Task: estimate the rev-vdW-DF2 result for YRhAuAg (Pmmm).
Answer: calculated band gap 0.00 eV